Simulation summary

r²SCAN predicts that K₈ZnTl₁₀ (space group P4/nnc, No. 126) has an effective mass of conduction electrons within the a–b plane of 0.83 m_e and an electron effective mass along c of 0.40 m_e.

r²SCAN gives Sr₃Be₂O₅ (space group P2₁/c, No. 14) a conduction-band effective mass at 19° from [101̄] of 0.33 m_e, a conduction-band effective mass at 21° from [101] of 0.53 m_e and an effective mass of electrons along the crystallographic b axis of 0.58 m_e.

r²SCAN predicts that KCd2Zn2P3 (space group R-3m) has an effective mass of conduction electrons within the a–b plane of 0.12 m_e and an electron effective mass along c of 0.16 m_e.

r²SCAN gives Sr2AgAuO4 (space group C2/m) an electron effective mass m* along a direction tilted 17° from the reciprocal axis a* of 0.60 m_e, an effective mass of electrons along the crystallographic b axis of 2.8 m_e and an electron effective mass along a direction 17° from [001] of 4.2 m_e.

r²SCAN predicts that Ag₂ClF (space group Cmce, No. 64) has an effective mass of electrons along the crystallographic b axis of 0.35 m_e, an electron effective mass along c of 0.42 m_e and a m_e* along a of 0.55 m_e.

r²SCAN gives Cu₂MgGeSe₄ (space group I4̄2m, No. 121) an effective mass of conduction electrons within the a–b plane of 0.12 m_e and an electron effective mass along c of 0.11 m_e.

r²SCAN predicts that Ag2BiScSe4 (space group P2/m) has an electron effective mass along a direction 7° from [001] of 0.19 m_e, an electron effective mass m* along a direction tilted 7° from the reciprocal axis a* of 0.20 m_e and an effective mass of electrons along the crystallographic b axis of 0.27 m_e.

r2SCAN+rVV10 predicts that Ag₅CdCl₁₂ (space group P1̄, No. 2) has a conduction-band effective mass at 8° from [11̄1̄] of 21 m_e.

r²SCAN predicts that VSbO₄ (space group Pnna, No. 52) has an effective mass of electrons along the crystallographic b axis of 2.2 m_e, a m_e* along a of 4.2 m_e and an electron effective mass along c of 4.4 m_e.

r2SCAN+rVV10 predicts that S (space group C2221) has an electron effective mass along c of 0.37 m_e, an effective mass of electrons along the crystallographic b axis of 0.84 m_e and a m_e* along a of 5.9 m_e.

r²SCAN gives RbGd₂CuSeS₃ (space group Cmcm, No. 63) a m_e* along a of 0.40 m_e, an effective mass of electrons along the crystallographic b axis of 1.3 m_e and an electron effective mass along c of 4.3 m_e.

r2SCAN+rVV10 predicts that PbUTaS₆ (space group P3̄1c, No. 163) has an effective mass of conduction electrons within the a–b plane of 6.3 m_e and an electron effective mass along c of 10 m_e.

r²SCAN predicts that YAuO₂ (space group R3̄m, No. 166) has an effective mass of conduction electrons within the a–b plane of 0.35 m_e and an electron effective mass along c of 0.88 m_e.

r²SCAN gives Ca4MnN4 (space group Pnma) a m_e* along a of 6.9 m_e and an effective mass of electrons along the crystallographic b axis of 8.8 m_e.

r2SCAN+rVV10 predicts that C16H14N4O4 (space group P-1) has a conduction-band effective mass at 25° from [011̄] of 10 m_e and an electron effective mass along a direction 17° from [001] of 30 m_e.

r²SCAN predicts that Ba₂TiTaS₆ (space group R3̄m, No. 166) has an effective mass of conduction electrons within the a–b plane of 0.54 m_e and an electron effective mass along c of 0.58 m_e.

r2SCAN+rVV10 gives Ho₂SiAt₂ (space group R3̄m, No. 166) an effective mass of conduction electrons within the a–b plane of 0.22 m_e and an electron effective mass along c of 5.5 m_e.

r2SCAN+rVV10 gives Tl₂TeAt₄ (space group I4/mmm, No. 139) an effective mass of conduction electrons within the a–b plane of 0.21 m_e and an electron effective mass along c of 3.1 m_e.

r2SCAN+rVV10 predicts that FrHBr₂ (space group C2/c, No. 15) has a conduction-band effective mass at 6° from [101̄] of 0.41 m_e and an effective mass of electrons in the plane perpendicular to that direction of 0.38 m_e.

r2SCAN+rVV10 predicts that LaSbS₂Br₂ (space group P2₁/c, No. 14) has an electron effective mass m* along a direction tilted 26° from the reciprocal axis a* of 2.1 m_e, a conduction-band effective mass at 2° from [101̄] of 2.8 m_e and an effective mass of electrons along the crystallographic b axis of 5.4 m_e.

r²SCAN predicts that Rb₄CuCd₃F₁₂ (space group I4/mmm, No. 139) has an electron effective mass along c of 16 m_e.

r²SCAN predicts that K₃Sm(PO₄)₂ (space group P2₁/m, No. 11) has an effective mass of electrons along the crystallographic b axis of 0.61 m_e, a conduction-band effective mass at 15° from [101] of 1.0 m_e and an electron mass 23° off the a-axis of 1.3 m_e.

r²SCAN predicts that Rb₂MgPu₃O₁₂ (space group R3̄m, No. 166) has an effective mass of conduction electrons within the a–b plane of 17 m_e.

r²SCAN gives Ca2AsPO7 (space group Cm) a conduction-band effective mass at 10° from [101̄] of 0.50 m_e, an effective mass of electrons along the crystallographic b axis of 0.64 m_e and an electron effective mass at 21° from the normal to the ab plane of 0.66 m_e.

r2SCAN+rVV10 gives Tl₃Dy₃HfS₈ (space group R3̄m, No. 166) an effective mass of conduction electrons within the a–b plane of 0.43 m_e and an electron effective mass along c of 3.4 m_e.

r2SCAN+U+rVV10 predicts that Cs₃Cd₂MnBr₉ (space group P3̄m1, No. 164) has an effective mass of conduction electrons within the a–b plane of 0.23 m_e and an electron effective mass along c of 0.25 m_e.

r2SCAN+rVV10 predicts that C₂₂H₁₀F₆ (space group P2₁/c, No. 14) has an electron effective mass at 2° from the normal to the ab plane of 8.4 m_e, an electron mass 2° off the a-axis of 24 m_e and an effective mass of electrons along the crystallographic b axis of 43 m_e.

r2SCAN+rVV10 gives Sn₃PS₄Cl₃ (space group R3, No. 146) an effective mass of conduction electrons within the a–b plane of 4.4 m_e and an electron effective mass along c of 0.32 m_e.

r2SCAN+rVV10 predicts that Cs5SbO (space group Immm) has an electron effective mass along c of 0.25 m_e, an effective mass of electrons along the crystallographic b axis of 0.27 m_e and a m_e* along a of 0.27 m_e.

r2SCAN+rVV10 gives Ba₃DyInS₆ (space group R3̄c, No. 167) an effective mass of conduction electrons within the a–b plane of 1.1 m_e and an electron effective mass along c of 0.40 m_e.

r²SCAN predicts that PbPdP₂O₇ (space group Pnma, No. 62) has an electron effective mass along c of 2.7 m_e, an effective mass of electrons along the crystallographic b axis of 5.0 m_e and a m_e* along a of 8.7 m_e.

r2SCAN+U predicts that Cr2P2O7 (space group C2/m) has an electron effective mass at 24° from the normal to the ab plane of 1.5 m_e, an effective mass of electrons along the crystallographic b axis of 2.1 m_e and a conduction-band effective mass at 3° from [101̄] of 28 m_e.